Simulation summary

short-circuited Pt(111)/wurtzite Al0.67Sc0.33N(0001)/Pt(111) capacitor, 8 cation planes thick, ordered alloy with zigzag chains of the rarer cation, fcc Pt strained to fit the film, abrupt single-domain model, with Nb in place of the metal of the electrode's first plane at its top interface, polarized away from the top interface, at the interface that the polarization points toward; r²SCAN+rVV10 (remark: not checked against measurements; an electrode reconstructed); Al(film)–Pt(electrode) contacts per unit interface area: 10.9 per nm²; shortest contact distance between film Al and electrode Pt atoms: 2.50 angstrom; average Al(film)–Pt(electrode) contact distance: 2.70 angstrom; Sc(film)–Pt(electrode) contacts per unit interface area: 14.5 per nm²; shortest contact distance between film Sc and electrode Pt atoms: 2.70 angstrom; average Sc(film)–Pt(electrode) contact distance: 3.11 angstrom
shorted capacitor of wurtzite Al0.67Sc0.33N (0001) on Pt(111) and under Zr-ended ZrN(111), 8 cation planes thick, ordered alloy with zigzag chains of the rarer cation, fcc Pt and rock-salt ZrN strained to fit the film, abrupt single-domain model, polarized away from the top interface, at the interface that the polarization points toward; r²SCAN+rVV10 (remark: not checked against measurements); Al(film)–Pt(electrode) contacts per unit interface area: 7.2 per nm²; shortest contact distance between film Al and electrode Pt atoms: 2.51 angstrom; average Al(film)–Pt(electrode) contact distance: 2.53 angstrom; Sc(film)–Pt(electrode) contacts per unit interface area: 14.5 per nm²; shortest contact distance between film Sc and electrode Pt atoms: 2.70 angstrom; average Sc(film)–Pt(electrode) contact distance: 3.11 angstrom
shorted capacitor of wurtzite Al0.67Sc0.33N (0001) on Pt(111) and under Pd(111), 8 cation planes thick, ordered alloy with zigzag chains of the rarer cation, fcc Pt and fcc Pd strained to fit the film, abrupt single-domain model, polarized away from the top interface, at the interface that the polarization points toward; r²SCAN+rVV10 (remark: not checked against measurements); Al(film)–Pt(electrode) contacts per unit interface area: 10.9 per nm²; shortest contact distance between film Al and electrode Pt atoms: 2.52 angstrom; average Al(film)–Pt(electrode) contact distance: 2.71 angstrom; Sc(film)–Pt(electrode) contacts per unit interface area: 14.5 per nm²; shortest contact distance between film Sc and electrode Pt atoms: 2.69 angstrom; average Sc(film)–Pt(electrode) contact distance: 3.14 angstrom
shorted capacitor of wurtzite Al0.67Sc0.33N (0001) between a platinum (111) bottom electrode and a tungsten (110) top electrode, 8 cation planes thick, ordered alloy with zigzag chains of the rarer cation, fcc Pt and bcc W strained to fit the film, abrupt single-domain model, polarized away from the top interface, at the interface that the polarization points toward; r²SCAN+rVV10 (remark: not checked against measurements; an electrode reconstructed); Al(film)–Pt(electrode) contacts per unit interface area: 7.2 per nm²; shortest contact distance between film Al and electrode Pt atoms: 2.52 angstrom; average Al(film)–Pt(electrode) contact distance: 2.53 angstrom; Sc(film)–Pt(electrode) contacts per unit interface area: 14.5 per nm²; shortest contact distance between film Sc and electrode Pt atoms: 2.66 angstrom; average Sc(film)–Pt(electrode) contact distance: 3.12 angstrom